bare Mo(110), Si(NCO)4 adsorbed, 1.12 nm² cell by r2SCAN+rVV10 → minimum C(molecule)–Mo(surface) distance 2.13 angstrom, minimum N(molecule)–Mo(surface) distance 2.18 angstrom, minimum O(molecule)–Mo(surface) distance 2.17 angstrom, maximum adsorption-induced O–C bond stretching in the molecule 18 %, Bader charge of the adsorbate -3.70 e